Calculations on NaBaYCl6 (space group P-31c, #163) with r2SCAN+rVV10 yield a DOS effective mass md* of the conduction band of 6.8 m₀, an effective density of states in the conduction band at 300 K of 4.5e+20 cm⁻³, an energy separation between the two lowest conduction bands of 0.00 eV, an effective mass of holes of 7.7 m₀, a density of states effective mass of holes of 14 m₀ and a valence band effective density of states Nv at 300 K of 1.3e+21 cm⁻³. With r2SCAN+rVV10, we obtain for C26H32N2O2 (space group P1, #1) a DOS effective mass md* of the conduction band of 5.8 m₀, an effective density of states in the conduction band at 300 K of 3.5e+20 cm⁻³, an energy separation between the two lowest conduction bands of 0.75 eV, a density of states effective mass of holes of 21 m₀, a valence band effective density of states Nv at 300 K of 2.5e+21 cm⁻³ and an energy separation between the two highest valence bands of 1.04 eV. With r2SCAN+rVV10, we obtain for RbAcSe2 (space group R-3m, #166) a DOS effective mass md* of the conduction band of 1.3 m₀, an effective density of states in the conduction band at 300 K of 3.9e+19 cm⁻³, an energy separation between the two lowest conduction bands of 2.07 eV, an effective mass of holes of 1.6 m₀, a density of states effective mass of holes of 2.8 m₀ and a valence band effective density of states Nv at 300 K of 1.2e+20 cm⁻³. With r2SCAN, we obtain for Li3BiO4 (space group P42/mnm) a DOS effective mass md* of the conduction band of 0.57 m₀, an effective density of states in the conduction band at 300 K of 1.1e+19 cm⁻³, an energy separation between the two lowest conduction bands of 0.48 eV, an effective mass of holes of 3.8 m₀, a density of states effective mass of holes of 11 m₀ and a valence band effective density of states Nv at 300 K of 9.4e+20 cm⁻³. Calculations on Fe(SO4)2 (space group R3, #146) with r2SCAN+U yield a DOS effective mass md* of the conduction band of 9.6 m₀, an effective density of states in the conduction band at 300 K of 7.4e+20 cm⁻³, a separation between the lowest conduction band and the next one of the same spin of 0.00 eV, an E_CBM(opposite spin) − E_CBM of 2.12 eV, an effective mass of holes of 18 m₀ and a density of states effective mass of holes of 11 m₀. Calculations on CuPtSbS3 (space group P212121, #19) with r2SCAN yield a DOS effective mass md* of the conduction band of 1.1 m₀, an effective density of states in the conduction band at 300 K of 3e+19 cm⁻³, an energy separation between the two lowest conduction bands of 0.00 eV, an effective mass of holes of 1.1 m₀, a density of states effective mass of holes of 2.2 m₀ and a valence band effective density of states Nv at 300 K of 8.3e+19 cm⁻³. Calculations on Ba5AlIr2O11 (space group Pnma, #62) with r2SCAN yield a DOS effective mass md* of the conduction band of 10 m₀, an effective density of states in the conduction band at 300 K of 8.3e+20 cm⁻³, a separation between the lowest conduction band and the next one of the same spin of 0.00 eV, an effective mass of holes of 4.0 m₀, a density of states effective mass of holes of 3.6 m₀ and a valence band effective density of states Nv at 300 K of 1.7e+20 cm⁻³. Calculations on Tl2GaTiBr6 (space group P-1) with r2SCAN+U+rVV10 yield a DOS effective mass md* of the conduction band of 4.0 m₀, an effective density of states in the conduction band at 300 K of 2e+20 cm⁻³, a separation between the lowest conduction band and the next one of the same spin of 0.04 eV, an effective mass of holes of 7.9 m₀, a density of states effective mass of holes of 7.1 m₀ and a valence band effective density of states Nv at 300 K of 4.8e+20 cm⁻³. Calculations on LaPr2N3 (space group Immm) with r2SCAN yield a DOS effective mass md* of the conduction band of 0.44 m₀, an effective density of states in the conduction band at 300 K of 7.4e+18 cm⁻³, an energy separation between the two lowest conduction bands of 1.14 eV, an effective mass of holes of 0.34 m₀, a density of states effective mass of holes of 1.3 m₀ and a valence band effective density of states Nv at 300 K of 3.6e+19 cm⁻³. Calculations on CdFeCl4 (space group I-4) with r2SCAN+U+rVV10 yield a DOS effective mass md* of the conduction band of 1.1 m₀, an effective density of states in the conduction band at 300 K of 2.8e+19 cm⁻³, a separation between the lowest conduction band and the next one of the same spin of 0.38 eV, an effective mass of holes of 12 m₀, a density of states effective mass of holes of 13 m₀ and a valence band effective density of states Nv at 300 K of 1.2e+21 cm⁻³. With r2SCAN+rVV10, we obtain for Nb3SeBr7 (space group P3m1, #156) a DOS effective mass md* of the conduction band of 7.1 m₀, an effective density of states in the conduction band at 300 K of 4.7e+20 cm⁻³, an energy separation between the two lowest conduction bands of 0.64 eV, an effective mass of holes of 6.8 m₀, a density of states effective mass of holes of 11 m₀ and a valence band effective density of states Nv at 300 K of 8.9e+20 cm⁻³. With r2SCAN+rVV10, we obtain for Rb5SbO4Cl2 (space group Amm2, #38) a DOS effective mass md* of the conduction band of 0.54 m₀, an effective density of states in the conduction band at 300 K of 1e+19 cm⁻³, an energy separation between the two lowest conduction bands of 2.07 eV, an effective mass of holes of 4.9 m₀, a density of states effective mass of holes of 13 m₀ and a valence band effective density of states Nv at 300 K of 1.2e+21 cm⁻³. With r2SCAN, we obtain for Tl2NpF6 (space group Cmcm, #63) a DOS effective mass md* of the conduction band of 30 m₀, an effective density of states in the conduction band at 300 K of 4.2e+21 cm⁻³, a separation between the lowest conduction band and the next one of the same spin of 0.07 eV, an effective mass of holes of 28 m₀, a density of states effective mass of holes of 12 m₀ and a valence band effective density of states Nv at 300 K of 1e+21 cm⁻³. With r2SCAN+rVV10, we obtain for Np2O3Cl4 (space group P-1, #2) a DOS effective mass md* of the conduction band of 5.5 m₀, an effective density of states in the conduction band at 300 K of 3.2e+20 cm⁻³, a separation between the lowest conduction band and the next one of the same spin of 0.05 eV, an effective mass of holes of 13 m₀, a density of states effective mass of holes of 14 m₀ and a valence band effective density of states Nv at 300 K of 1.4e+21 cm⁻³. Calculations on Ca2CrO4 (space group Pna21, #33) with r2SCAN+U yield a DOS effective mass md* of the conduction band of 9.9 m₀, an effective density of states in the conduction band at 300 K of 7.8e+20 cm⁻³, a separation between the lowest conduction band and the next one of the same spin of 0.00 eV, an E_CBM(opposite spin) − E_CBM of 0.21 eV, an effective mass of holes of 14 m₀ and a density of states effective mass of holes of 8.9 m₀. With r2SCAN+rVV10, we obtain for Na2Ag2CaCl6 (space group C2/m, #12) a DOS effective mass md* of the conduction band of 0.41 m₀, an effective density of states in the conduction band at 300 K of 6.5e+18 cm⁻³, an energy separation between the two lowest conduction bands of 2.00 eV, an effective mass of holes of 5.0 m₀, a density of states effective mass of holes of 11 m₀ and a valence band effective density of states Nv at 300 K of 8.7e+20 cm⁻³. With r2SCAN+rVV10, we obtain for Cs2CdCrS4 (space group Fddd) a DOS effective mass md* of the conduction band of 5.2 m₀, an effective density of states in the conduction band at 300 K of 2.9e+20 cm⁻³, a separation between the lowest conduction band and the next one of the same spin of 0.00 eV, an effective mass of holes of 13 m₀, a density of states effective mass of holes of 7.3 m₀ and a valence band effective density of states Nv at 300 K of 5e+20 cm⁻³. Calculations on C4H12Cl4S2Sn (space group P21/c, #14) with r2SCAN+rVV10 yield a DOS effective mass md* of the conduction band of 2.0 m₀, an effective density of states in the conduction band at 300 K of 7.2e+19 cm⁻³, an energy separation between the two lowest conduction bands of 0.26 eV, an effective mass of holes of 2.2 m₀, a density of states effective mass of holes of 2.1 m₀ and a valence band effective density of states Nv at 300 K of 7.7e+19 cm⁻³. Calculations on Tl2Ni(H2P2O7)2·2H2O (space group P-1, #2) with r2SCAN+U+rVV10 yield a DOS effective mass md* of the conduction band of 2.5 m₀, an effective density of states in the conduction band at 300 K of 9.7e+19 cm⁻³, a separation between the lowest conduction band and the next one of the same spin of 0.01 eV, an E_CBM(opposite spin) − E_CBM of 0.35 eV, an effective mass of holes of 4.2 m₀ and a density of states effective mass of holes of 2.6 m₀. Calculations on Pb2ThCl8 (space group Cm, #8) with r2SCAN+rVV10 yield a DOS effective mass md* of the conduction band of 1.8 m₀, an effective density of states in the conduction band at 300 K of 6.1e+19 cm⁻³, an energy separation between the two lowest conduction bands of 0.45 eV, an effective mass of holes of 1.3 m₀, a density of states effective mass of holes of 3.3 m₀ and a valence band effective density of states Nv at 300 K of 1.5e+20 cm⁻³. Calculations on Rb2KEuCl6 (space group R-3m, #166) with r2SCAN+rVV10 yield a DOS effective mass md* of the conduction band of 5.1 m₀, an effective density of states in the conduction band at 300 K of 2.9e+20 cm⁻³, a separation between the lowest conduction band and the next one of the same spin of 4.61 eV, an E_CBM(opposite spin) − E_CBM of 3.96 eV, an effective mass of holes of 4.1 m₀ and a density of states effective mass of holes of 4.1 m₀. With r2SCAN, we obtain for Li2SrCu2N2 (space group I41/amd, #141) a DOS effective mass md* of the conduction band of 1.1 m₀, an effective density of states in the conduction band at 300 K of 2.8e+19 cm⁻³, an energy separation between the two lowest conduction bands of 0.00 eV, an effective mass of holes of 1.6 m₀, a density of states effective mass of holes of 4.2 m₀ and a valence band effective density of states Nv at 300 K of 2.2e+20 cm⁻³. With r2SCAN+U, we obtain for NpMo2O6 (space group P42/mnm, #136) a DOS effective mass md* of the conduction band of 15 m₀, an effective density of states in the conduction band at 300 K of 1.5e+21 cm⁻³, a separation between the lowest conduction band and the next one of the same spin of 0.00 eV, an E_CBM(opposite spin) − E_CBM of 0.58 eV, an effective mass of holes of 1.6 m₀ and a density of states effective mass of holes of 3.0 m₀. Calculations on Sr6AmO8 (space group Fm-3m, #225) with r2SCAN yield a DOS effective mass md* of the conduction band of 6.8 m₀, an effective density of states in the conduction band at 300 K of 4.4e+20 cm⁻³, a separation between the lowest conduction band and the next one of the same spin of 0.00 eV, an E_CBM(opposite spin) − E_CBM of 1.71 eV, an effective mass of holes of 3.3 m₀ and a density of states effective mass of holes of 2.0 m₀.